According to PBEsol ΔSCF on r²SCAN geometries, a substitutional yttrium impurity at the gallium site (Y_Ga) in zincblende gallium(III) arsenide (charge 0, atom: As with 3 Ga at 2.43 Å and 1 Y at 2.72 Å, 2.7 Å from the defect) (remark: such values missed their lab check; one k-point can split like atoms by about 0.3 eV) has an As 3d core-level binding energy shift from the defect-free crystal of -0.39 eV.

At the PBEsol ΔSCF on HSE06 geometries level, an As atom (bonded to 2 Ga at 2.40 to 2.50 Å and 2 In at 2.64 to 2.72 Å; 3.2 Å from the defect's centre; 4.0 Å into the In0.5Ga0.5As from the interface) at O on As's site with added H (charge +2; 3.0 Å into the In0.5Ga0.5As from the interface) in a stack of Al2O3 on As-terminated In0.5Ga0.5As(001) (remark: atoms' shifts narrowly missed their lab check; one small model of the interface; the alloy is an ordered stand-in) shows a change in the same atom's As 3d binding energy on introducing the defect of 0.44 eV, an initial-state contribution to the As 3d core-level shift relative to the same atom without the defect of 0.48 eV and an As 3d ΔBE, final-state part (with defect minus without, same atom) of -0.04 eV.